Computed values

Within HSE06, the (010) surface of Sr3InAlSi2 (space group Imm2) (4.8 Å film) (remark: doubtful: it includes the strain energy of another functional's geometry) is found to have a γ_surf of 0.7 J/m^2.
tetragonal Ti4WRu3 (space group P4/mmm) was studied in PBEsol, where its bulk modulus B0 equals 226 GPa.